First-principles data

With r2SCAN, we obtain for a L12 Fe3Ge(110) slab a work function of 4.03 eV.